Relaxed structures from a DFT study of an ordered monolayer of the carboxylic acid C13H26O2 (R-COOH → RCOO* + ½ H2, R = dodecyl) on bare Ni(111)

They can include metastable forms, forms that only their symmetry keeps from distorting, and reference structures, such as a clean host or a free molecule. Many lattices were held, and may come from another functional. Learned potentials proposed many of the starting structures, and made any amorphous part.

A slab (26 C, 50 H, 28 Ni and 4 O atoms, net moment 18.1 μB), relaxed in rev-vdW-DF2 with the first 14 atoms held:
108
Lattice="-8.576 -2.122 0 0 -4.244 0 0 0 42" pbc="T T F"
Ni -6.126 -4.951 1
Ni -3.675 -4.951 1
Ni -7.351 -2.829 1
Ni -4.901 -2.829 1
Ni -2.45 -2.829 1
Ni 0 -2.829 1
Ni -1.225 -0.707 1
Ni -7.351 -5.659 3.001
Ni -6.126 -3.537 3.001
Ni -3.675 -3.537 3.001
Ni -1.225 -3.537 3.001
Ni -4.901 -1.415 3.001
Ni -2.45 -1.415 3.001
Ni 0 -1.415 3.001
Ni -4.922 -4.254 4.99
Ni -7.353 -4.247 5.038
Ni -2.437 -4.241 5.007
Ni -3.681 -2.134 4.982
Ni -1.237 -2.114 5.049
Ni -6.152 -2.121 5.053
Ni -0.003 -0.02 5.063
Ni -3.688 -4.961 6.902
Ni -4.9 -2.838 6.957
Ni -2.474 -2.813 7.039
Ni -0.005 -2.831 6.965
Ni -6.088 -4.969 7.098
Ni -1.24 -0.687 7.148
Ni -7.35 -2.852 7.155
O -3 -3.029 8.884
O -5.961 -4.938 9.044
O -7.412 -3.2 9.066
O -1.566 -0.529 9.076
C -2.467 -4.001 9.535
C -6.83 -4.196 9.617
H -3.737 -5.114 10.741
H -8.141 -5.297 10.782
C -3.032 -4.276 10.902
C -7.317 -4.584 10.997
H -3.633 -3.404 11.212
H -5.824 -1.845 11.435
H -7.78 -3.698 11.458
H -1.378 -1.232 11.582
C -6.315 -5.24 11.946
C -2.007 -4.654 11.965
H -5.519 -4.518 12.197
H -1.334 -3.797 12.154
H -7.73 -2.255 13.001
H -3.323 -1.712 13.071
C -6.989 -5.713 13.239
C -2.686 -0.828 13.266
H -3.375 -4.269 13.597
H -7.572 -4.875 13.669
H -5.393 -2.794 13.874
H -0.992 -1.914 14.053
C -6.021 -1.988 14.303
C -1.712 -1.145 14.396
H -5.323 -5.422 14.586
H -1.112 -4.489 14.633
H -7.37 -3.366 15.292
H -3.004 -2.547 15.412
C -6.723 -2.51 15.559
C -2.413 -1.643 15.657
H -7.406 -5.97 15.945
H -3.147 -0.883 15.992
H -5.056 -3.687 16.288
H -0.707 -2.699 16.461
C -5.764 -2.927 16.676
C -1.459 -1.961 16.805
H -5.145 -2.058 16.97
H -0.89 -1.051 17.077
H -7.061 -4.378 17.627
H -2.736 -3.42 17.76
C -6.473 -3.485 17.912
C -2.17 -2.51 18.04
H -7.212 -2.741 18.273
H -2.928 -1.777 18.381
H -4.774 -4.575 18.696
H -0.459 -3.554 18.848
C -5.526 -3.844 19.057
C -1.227 -2.835 19.195
H -4.953 -2.945 19.355
H -0.675 -1.922 19.489
H -6.799 -5.33 19.984
H -2.49 -4.33 20.119
C -6.242 -4.42 20.279
C -1.943 -3.414 20.415
H -7.008 -3.697 20.624
H -2.717 -2.698 20.756
H -4.54 -1.232 21.103
H -0.233 -0.207 21.238
C -5.308 -4.753 21.443
C -1.006 -3.734 21.578
H -4.754 -3.844 21.743
H -0.459 -2.818 21.87
H -6.593 -1.99 22.35
H -2.27 -0.979 22.501
C -6.04 -5.327 22.657
C -1.726 -4.308 22.798
H -6.809 -4.604 22.988
H -2.501 -3.591 23.129
H -4.352 -2.152 23.536
H -0.018 -1.106 23.671
C -5.12 -1.416 23.83
C -0.791 -0.376 23.966
H -4.595 -4.762 24.193
H -0.271 -3.712 24.314
H -5.683 -1.842 24.676
H -1.34 -0.798 24.822

A slab (26 C, 50 H, 28 Ni and 4 O atoms, net moment 18.2 μB), relaxed in rev-vdW-DF2 with the first 14 atoms held:
108
Lattice="-8.576 -2.122 0 0 -4.244 0 0 0 42" pbc="T T F"
Ni -6.126 -4.951 1
Ni -3.675 -4.951 1
Ni -7.351 -2.829 1
Ni -4.901 -2.829 1
Ni -2.45 -2.829 1
Ni 0 -2.829 1
Ni -1.225 -0.707 1
Ni -7.351 -5.659 3.001
Ni -6.126 -3.537 3.001
Ni -3.675 -3.537 3.001
Ni -1.225 -3.537 3.001
Ni -4.901 -1.415 3.001
Ni -2.45 -1.415 3.001
Ni 0 -1.415 3.001
Ni -7.359 -4.249 5.034
Ni -2.459 -4.247 5.007
Ni -8.567 -2.124 5.01
Ni -6.129 -2.146 5.047
Ni -3.69 -2.117 5.02
Ni -1.226 -2.104 5.005
Ni -4.89 -4.24 5.051
Ni -2.465 -2.809 6.928
Ni -6.126 -4.972 6.96
Ni -0.001 -2.844 7.005
Ni -1.216 -0.698 7.01
Ni -3.651 -4.954 7.099
Ni -7.338 -2.884 7.115
Ni -4.898 -2.836 7.116
O -0.841 -3.745 8.683
O -4.852 -2.671 9.036
O -3.45 -0.89 9.037
O -7.6 -2.886 9.11
C -8.493 -6.321 9.486
C -4.192 -1.749 9.62
H -7.84 -4.815 10.731
C -8.462 -5.723 10.866
H -0.899 -3.244 11.112
C -4.38 -1.642 11.116
H -5.252 -5.215 11.254
H -4.689 -2.633 11.49
H -2.927 -4.345 11.563
H -6.963 -2.838 11.611
H -2.312 -1.749 11.739
C -3.197 -1.11 11.92
C -7.881 -2.348 11.979
H -0.017 -1.031 12.227
H -6.844 -4.983 12.982
C -7.57 -5.778 13.235
C -3.529 -1.097 13.412
H -8.487 -5.252 13.568
H -4.385 -4.658 13.59
H -3.889 -2.104 13.705
H -2.041 -3.922 14.115
H -6.107 -2.89 14.072
H -1.504 -1.365 14.118
C -2.373 -0.712 14.332
C -7.028 -2.365 14.396
H -7.754 -3.158 14.651
H -5.985 -4.999 15.397
C -6.726 -5.781 15.644
C -2.744 -0.842 15.81
H -7.644 -5.241 15.95
H -3.586 -4.402 16.039
H -3.131 -1.865 15.992
H -5.29 -2.893 16.528
H -0.739 -1.229 16.52
H -1.228 -3.776 16.644
C -6.217 -2.362 16.826
C -1.593 -0.571 16.777
H -6.953 -3.152 17.064
H -5.195 -4.996 17.847
C -5.942 -1.533 18.079
C -1.982 -0.798 18.237
H -2.382 -1.826 18.349
H -6.866 -5.236 18.365
H -2.817 -4.364 18.504
H -8.569 -3.387 18.947
H -4.529 -2.893 18.989
H -0.445 -3.809 19.141
C -0.834 -0.6 19.226
C -5.458 -2.359 19.27
H -6.201 -3.146 19.496
H -4.452 -4.993 20.304
C -5.2 -1.53 20.528
H -1.65 -1.904 20.745
C -1.239 -0.877 20.673
H -6.128 -5.235 20.802
H -2.069 -4.444 20.957
H -7.836 -3.511 21.384
H -3.801 -2.896 21.454
H -8.269 -6.056 21.621
C -4.728 -2.353 21.727
C -0.096 -0.721 21.676
H -5.477 -3.131 21.957
H -3.714 -4.983 22.735
C -4.467 -1.509 22.974
C -0.51 -1.03 23.115
H -5.39 -5.201 23.233
H -0.913 -2.06 23.16
H -1.346 -0.366 23.404
H -7.11 -3.685 23.866
H -3.081 -2.877 23.962
C -7.941 -3.004 24.115
H -7.539 -1.977 24.109
C -4.002 -2.314 24.187
H -4.766 -3.041 24.505
H -3.788 -1.656 25.045
H -8.265 -3.232 25.143

A slab (26 C, 50 H, 28 Ni and 4 O atoms, net moment 18.2 μB), relaxed in rev-vdW-DF2 with the first 14 atoms held:
108
Lattice="-8.576 -2.122 0 0 -4.244 0 0 0 42" pbc="T T F"
Ni -6.126 -4.951 1
Ni -3.675 -4.951 1
Ni -7.351 -2.829 1
Ni -4.901 -2.829 1
Ni -2.45 -2.829 1
Ni 0 -2.829 1
Ni -1.225 -0.707 1
Ni -7.351 -5.659 3.001
Ni -6.126 -3.537 3.001
Ni -3.675 -3.537 3.001
Ni -1.225 -3.537 3.001
Ni -4.901 -1.415 3.001
Ni -2.45 -1.415 3.001
Ni 0 -1.415 3.001
Ni -4.894 -4.255 4.986
Ni -7.361 -4.226 5.017
Ni -6.144 -2.126 5.004
Ni -3.661 -2.114 5.031
Ni -1.25 -2.126 5.043
Ni -0.009 -0.009 5.032
Ni -2.446 -4.248 5.08
Ni -8.572 -4.952 6.95
Ni -4.93 -2.834 6.915
Ni -6.145 -4.95 6.969
Ni -3.73 -4.962 7.078
Ni -7.319 -2.825 7.137
Ni -2.468 -2.842 7.127
Ni -1.201 -0.731 7.102
O -4.267 -4.614 8.927
O -2.824 -2.873 9.041
O -0.974 -0.8 9.012
O -7.318 -2.543 9.087
C -3.727 -3.619 9.538
C -8.482 -2.565 9.616
H -5.034 -2.462 10.664
H -0.739 -3.256 10.849
C -4.291 -3.251 10.891
C -0.144 -4.175 11.015
H -4.854 -4.114 11.283
H -6.852 -5.29 11.44
H -2.647 -1.964 11.414
H -0.844 -0.636 11.499
C -7.551 -5.985 11.941
C -3.267 -2.738 11.903
H -2.588 -3.563 12.182
H -6.979 -2.659 12.171
H -4.511 -1.286 12.919
H -0.081 -2.319 12.967
C -8.102 -5.363 13.229
C -3.904 -2.174 13.173
H -4.614 -2.914 13.592
H -0.286 -3.927 13.656
H -2.141 -1.096 13.826
H -6.315 -4.346 13.912
C -2.881 -1.805 14.25
C -7.082 -5.035 14.315
H -2.306 -2.707 14.533
H -6.543 -1.709 14.613
H -4.052 -4.51 15.22
H -8.267 -3.479 15.24
C -7.737 -4.403 15.544
C -3.51 -1.189 15.499
H -8.524 -5.085 15.925
H -4.282 -1.88 15.894
H -1.732 -4.43 16.223
H -5.975 -3.4 16.304
C -2.511 -0.871 16.612
C -6.766 -4.08 16.677
H -1.979 -1.797 16.906
H -6.244 -5.005 16.99
H -3.687 -3.559 17.548
H -7.96 -2.516 17.58
C -3.168 -4.491 17.843
C -7.445 -3.446 17.89
H -3.962 -5.17 18.214
H -8.243 -4.122 18.255
H -1.4 -3.51 18.622
H -5.687 -2.458 18.679
C -2.198 -4.189 18.985
C -6.485 -3.137 19.039
H -5.971 -4.068 19.348
H -1.684 -0.877 19.289
H -7.68 -5.82 19.945
H -3.388 -2.628 19.896
C -2.882 -3.564 20.201
C -7.173 -2.512 20.251
H -3.688 -4.24 20.548
H -7.98 -3.188 20.599
H -1.132 -2.591 21.028
H -5.423 -1.537 21.073
C -1.937 -3.273 21.366
C -6.227 -2.22 21.415
H -1.431 -4.208 21.673
H -5.718 -3.154 21.718
H -7.435 -4.915 22.314
H -3.144 -1.721 22.26
C -6.932 -5.85 22.624
C -2.647 -2.658 22.572
H -3.461 -3.335 22.894
H -7.741 -2.287 22.952
H -5.188 -4.88 23.509
H -0.903 -1.697 23.469
C -5.999 -5.567 23.801
C -1.722 -2.379 23.756
H -1.261 -3.308 24.129
H -5.53 -2.25 24.169
H -6.541 -5.107 24.642
H -2.267 -1.914 24.592

A slab (13 C, 25 H, 16 Ni and 2 O atoms, net moment 10.2 μB), relaxed in rev-vdW-DF2 with the first 8 atoms held:
56
Lattice="-4.9006 0 0 0 -4.244 0 0 0 42" pbc="T T F"
Ni -2.45 -2.829 1
Ni 0 -2.829 1
Ni -3.675 -0.707 1
Ni -1.225 -0.707 1
Ni -3.675 -3.537 3.001
Ni -1.225 -3.537 3.001
Ni -2.45 -1.415 3.001
Ni 0 -1.415 3.001
Ni -4.887 -4.238 5.027
Ni -1.215 -2.135 5.011
Ni -2.455 -0.01 4.998
Ni -3.69 -2.114 5.052
Ni -1.218 -0.718 6.949
Ni -2.44 -2.835 6.959
Ni -0.019 -2.836 7.136
Ni -3.643 -0.71 7.098
O -3.515 -0.512 9.018
O -0.128 -3.069 9.072
C -4.291 -3.949 9.634
C -4.381 -4.097 11.137
H -2.626 -1.095 11.245
H -0.239 -0.642 11.306
H -4.791 -3.164 11.56
H -2.35 -3.659 11.726
C -3.067 -0.252 11.808
H -3.969 -1.491 13.33
C -3.256 -0.646 13.274
H -1.461 -1.843 13.383
H -3.729 -4.056 13.83
C -1.956 -1.043 13.971
H -1.259 -0.183 13.966
H -2.842 -2.4 15.404
C -2.158 -1.53 15.407
H -0.332 -2.684 15.511
H -2.671 -0.742 15.993
C -0.858 -1.916 16.113
H -0.183 -1.039 16.142
H -1.737 -3.327 17.497
C -1.069 -2.445 17.532
H -4.13 -3.577 17.649
H -1.608 -1.683 18.129
C -4.675 -2.821 18.25
H -4.01 -1.936 18.296
H -0.664 -0.004 19.61
C 0 -3.364 19.661
H -3.066 -0.257 19.805
H -0.551 -2.609 20.257
C -3.615 -3.741 20.396
H -2.948 -2.859 20.447
H -4.537 -0.906 21.749
C -3.861 -0.034 21.808
H -2.03 -1.204 21.98
H -4.401 -3.514 22.397
C -2.58 -0.429 22.539
H -1.905 -3.809 22.655
H -2.791 -0.828 23.544

A slab (13 C, 25 H, 16 Ni and 2 O atoms, net moment 10.6 μB), relaxed in rev-vdW-DF2 with the first 8 atoms held:
56
Lattice="-2.4503 4.244 0 -4.9006 0 0 0 0 42" pbc="T T F"
Ni -4.901 1.415 1
Ni -2.45 1.415 1
Ni -6.126 3.537 1
Ni -3.675 3.537 1
Ni -3.675 0.707 3.001
Ni -1.225 0.707 3.001
Ni -4.901 2.829 3.001
Ni -2.45 2.829 3.001
Ni -0.007 0.001 5.033
Ni -6.116 2.116 5.008
Ni -3.683 2.129 5.048
Ni -4.893 4.238 5.01
Ni -2.45 1.415 6.963
Ni -6.123 3.528 6.956
Ni -4.897 1.41 7.106
Ni -3.681 3.533 7.135
O -4.862 1.285 9.023
O -3.651 3.641 9.078
C -0.537 0.329 9.639
C -0.375 0.31 11.143
H -5.305 2.459 11.228
H -4.196 0.161 11.333
H -3.36 3.684 11.556
C -5.72 1.617 11.81
H -1.922 1.704 11.751
H -4.151 1.62 13.29
C -5.255 1.705 13.264
H -5.328 3.862 13.371
H -0.735 0.836 13.837
C -5.668 2.994 13.969
H -1.873 3.064 14.001
H -4.001 3.039 15.344
C -5.105 3.113 15.386
H -2.729 1.028 15.467
H -5.441 2.249 15.992
C -3.043 0.167 16.089
H -4.147 0.234 16.157
H -1.336 0.245 17.417
C -2.44 0.31 17.486
H -2.523 2.47 17.549
H -5.202 3.696 18.112
C -2.825 1.613 18.182
H -3.928 1.673 18.261
H -1.105 1.708 19.491
C -2.208 1.767 19.571
H -2.288 3.928 19.645
H -2.508 0.909 20.202
H -3.697 3.129 20.346
C -2.593 3.068 20.272
H -5.781 3.169 21.586
C -1.983 3.214 21.666
H -4.544 1.144 21.785
H -2.277 2.346 22.283
C -4.846 0.259 22.368
H -1.04 0.306 22.494
H -4.39 0.344 23.368

A slab (13 C, 25 H, 16 Ni and 2 O atoms, net moment 10.7 μB), relaxed in rev-vdW-DF2 with the first 8 atoms held:
56
Lattice="-2.4503 4.244 0 -4.9006 0 0 0 0 42" pbc="T T F"
Ni -4.901 1.415 1
Ni -2.45 1.415 1
Ni -6.126 3.537 1
Ni -3.675 3.537 1
Ni -3.675 0.707 3.001
Ni -1.225 0.707 3.001
Ni -4.901 2.829 3.001
Ni -2.45 2.829 3.001
Ni -6.105 2.13 5.043
Ni -3.675 2.128 5.016
Ni -4.893 4.24 5.011
Ni -2.454 4.24 5.014
Ni -2.439 1.421 6.949
Ni -4.92 1.391 7.044
Ni -6.15 3.531 7.027
Ni -3.729 3.507 7.091
O -4.178 0.484 8.73
O -3.625 3.556 9.086
C -2.583 4.132 9.511
H -4.759 2.11 10.961
C -7.177 4.191 10.982
H -6.087 4.07 11.093
H -2.781 3.357 11.498
C -5.153 1.293 11.593
H -1.356 1.371 11.563
C -4.649 1.441 13.029
H -3.544 1.365 13.029
H -4.726 3.602 13.083
H -5.007 0.588 13.639
C -5.06 2.748 13.704
H -6.166 2.814 13.738
H -3.39 2.85 15.075
C -4.496 2.902 15.116
H -2.157 0.818 15.18
H -4.813 2.041 15.736
C -4.912 4.2 15.806
H -3.567 0.002 15.863
H -0.768 0.068 17.149
C -1.874 0.117 17.208
H -1.981 2.277 17.271
H -4.628 3.501 17.835
C -2.283 1.416 17.899
H -3.388 1.463 17.962
H -5.483 1.531 19.233
C -1.688 1.573 19.298
H -6.702 3.732 19.376
H -1.983 0.708 19.922
C -2.101 2.866 19.998
H -3.206 2.91 20.061
H -5.307 2.974 21.336
C -6.41 3.023 21.4
H -4.069 0.953 21.482
H -1.814 2.163 22.023
C -4.377 0.08 22.08
H -0.572 0.13 22.196
H -3.931 0.183 23.081

A slab (13 C, 25 H, 20 Ni and 2 O atoms, net moment 12.8 μB), relaxed in rev-vdW-DF2 with the first 10 atoms held:
60
Lattice="-6.1257 2.122 0 0 -4.244 0 0 0 42" pbc="T T F"
Ni -2.45 -2.829 1
Ni 0 -2.829 1
Ni -3.675 -0.707 1
Ni -1.225 -0.707 1
Ni -4.901 1.415 1
Ni -1.225 -3.537 3.001
Ni -4.901 -1.415 3.001
Ni -2.45 -1.415 3.001
Ni 0 -1.415 3.001
Ni -3.675 0.707 3.001
Ni -1.239 -2.129 5.018
Ni -4.894 -0.006 5.019
Ni -2.465 0.006 5.037
Ni -6.124 2.116 4.993
Ni -3.663 -2.112 5.063
Ni -0.006 -2.835 6.982
Ni -1.21 -0.714 6.964
Ni -4.931 1.413 6.984
Ni -2.436 -2.83 7.117
Ni -3.712 -0.706 7.122
O -2.223 -3.109 9.026
O -3.713 -0.575 9.056
C -2.87 0.203 9.62
H -0.999 -1.487 10.583
H -0.39 -4.087 10.85
C -2.543 -0.043 11.069
C -1.114 -0.592 11.222
H -3.272 -0.763 11.473
H -2.641 0.903 11.63
H -5.39 -0.259 12.264
H -4.8 1.377 12.588
C -0.823 -0.945 12.678
C -5.547 0.626 12.911
H -1.566 -1.689 13.03
H -0.974 -0.049 13.313
H -3.721 -1.183 14.009
H -3.149 0.458 14.336
C -5.3 0.25 14.371
C -3.902 -0.294 14.644
H -6.052 -0.501 14.687
H -5.477 1.137 15.011
H -2.074 -2.075 15.773
C -3.681 -0.664 16.109
H -1.531 -0.427 16.111
H -4.428 -1.425 16.41
C -2.279 -1.19 16.406
H -3.881 0.221 16.743
H -0.454 -2.956 17.58
C -2.08 -1.558 17.875
H -6.058 0.821 17.912
H -2.823 -2.329 18.161
C -0.678 -2.067 18.202
H -2.303 -0.676 18.505
H -4.964 -1.693 19.41
C -0.495 -2.422 19.678
H -4.46 -0.028 19.771
H -1.239 -3.192 19.959
C -5.214 -0.798 20.003
H -0.729 -1.534 20.295
H -5.108 -1.06 21.067

A slab (13 C, 25 H, 20 Ni and 2 O atoms, net moment 12.9 μB), relaxed in rev-vdW-DF2 with the first 10 atoms held:
60
Lattice="-6.1257 2.122 0 0 -4.244 0 0 0 42" pbc="T T F"
Ni -2.45 -2.829 1
Ni 0 -2.829 1
Ni -3.675 -0.707 1
Ni -1.225 -0.707 1
Ni -4.901 1.415 1
Ni -1.225 -3.537 3.001
Ni -4.901 -1.415 3.001
Ni -2.45 -1.415 3.001
Ni 0 -1.415 3.001
Ni -3.675 0.707 3.001
Ni -6.119 -2.106 5.033
Ni -3.677 -2.123 4.995
Ni -1.21 -2.129 5.019
Ni -2.467 -0.016 5.016
Ni -4.909 0.01 5.066
Ni -2.42 -2.857 6.959
Ni -1.219 -0.703 6.976
Ni -4.869 1.418 7.034
Ni -3.638 -0.73 7.059
Ni -0.031 -2.792 7.153
O -4.13 -1.853 8.743
O -6.041 -0.733 9.156
C -5.033 -1.384 9.555
H -3.249 1.126 10.784
C -4.846 -1.682 11.024
H -2.692 -1.476 11.055
H -5.628 1.823 11.294
C -3.455 -2.209 11.378
H -5.097 -0.769 11.596
H -1.682 0.314 12.595
C -3.289 -2.511 12.866
H -1.142 -2.275 12.896
C -1.893 -3.03 13.206
H -4.046 0.987 13.184
H -3.499 -1.6 13.462
H -0.083 -0.525 14.402
C -1.7 -3.36 14.685
H -5.677 -0.988 14.708
C -0.298 -3.87 15.014
H -2.447 0.125 14.994
H -1.915 -2.461 15.296
H -4.606 0.755 16.216
C -0.102 -4.205 16.492
H -4.079 -1.829 16.521
H -0.848 -0.721 16.798
C -4.826 1.654 16.825
H -0.321 -3.307 17.104
H -3.017 -0.087 18.048
H -2.489 -2.671 18.348
C -4.638 1.323 18.306
H -5.387 0.564 18.608
C -3.24 0.816 18.651
H -4.861 -2.021 18.912
H -1.421 -0.929 19.885
C -3.06 0.489 20.134
H -0.893 -3.51 20.221
H -3.812 -0.266 20.432
C -1.658 -0.022 20.465
H -3.279 -2.853 20.735
H -1.554 -0.27 21.533

A slab (13 C, 25 H, 20 Ni and 2 O atoms, net moment 12.8 μB), relaxed in rev-vdW-DF2 with the first 10 atoms held:
60
Lattice="-6.1257 2.122 0 0 -4.244 0 0 0 42" pbc="T T F"
Ni -2.45 -2.829 1
Ni 0 -2.829 1
Ni -3.675 -0.707 1
Ni -1.225 -0.707 1
Ni -4.901 1.415 1
Ni -1.225 -3.537 3.001
Ni -4.901 -1.415 3.001
Ni -2.45 -1.415 3.001
Ni 0 -1.415 3.001
Ni -3.675 0.707 3.001
Ni -3.689 -2.131 5.016
Ni -1.218 -2.128 5.023
Ni -4.917 0.003 5.035
Ni -2.449 -0.006 4.993
Ni -6.115 -2.111 5.064
Ni -2.456 -2.835 6.984
Ni -3.661 -0.715 6.961
Ni -1.256 -0.709 6.988
Ni -0.039 -2.829 7.142
Ni -4.892 1.413 7.105
O -4.649 1.143 9.002
O -6.12 -0.577 9.086
C -5.261 0.203 9.618
H -2.781 -0.264 10.667
H -3.238 -2.863 11.101
C -4.892 -0.014 11.069
H -5.124 -1.061 11.322
C -3.426 0.322 11.352
H -5.558 0.615 11.692
H -0.915 -0.102 12.369
C -3.024 0.046 12.797
H -1.435 -2.733 12.859
H -3.173 -1.026 13.031
C -1.575 0.434 13.079
H -3.692 0.6 13.486
H -5.143 -2.117 14.075
C -1.13 0.144 14.509
H -5.673 -0.505 14.56
H -1.266 -0.934 14.727
C -5.808 -1.582 14.781
H -1.794 -3.568 15.218
H -3.245 -2.017 15.79
C -5.361 -1.866 16.212
H -3.773 -0.398 16.255
H -5.499 1.301 16.434
C -3.913 -1.472 16.486
H -6.025 -1.329 16.916
H -1.359 -1.914 17.545
C -3.482 -1.743 17.925
H -1.883 -0.285 17.978
H -3.628 -2.817 18.156
C -2.036 -1.355 18.22
H -4.153 -1.196 18.615
H -5.617 0.335 19.307
C -1.632 -1.61 19.672
H -0.008 -0.158 19.782
H -1.796 -2.678 19.91
C -0.182 -1.231 19.962
H -2.309 -1.044 20.34
H -6.028 0.675 21.006
